Calculated properties

HSE06 (partly with r²SCAN force constants) + T-matrix gives substitutional Au on the C site (AuC) in 4H-SiC (space group P6_3mc) (polytype: 4H, site: C (hexagonal), charge: +1 e) (remark: not checked against measurements; the defect's scattering is probably a little low; a weak resonance can come from the cell's size; from a small supercell, whose images affect the defect strongly) a resonance frequency for phonon scattering of 1.4 THz.
HSE06 (partly with r²SCAN force constants) + T-matrix predicts that an interstitial Cu atom (Cu_i) in C (space group Fd-3m) (defect charge of +1) (remark: not checked against measurements; from a small supercell, whose images affect the defect strongly) has a resonance frequency for phonon scattering of 3.2 THz.